low-density amorphous structure of InGaZnO4 at 4.75 grams per cubic centimetre, O atom (bonded to 2 In, 1 Ga and 1 Zn at 1.86 to 2.31 Å), defect-free, quenched sample 5 | LAK on r²SCAN geometries (remark: such values missed their lab check; a learned potential made the glass) | NQCC C_Q for ¹⁷O: -1.76 MHz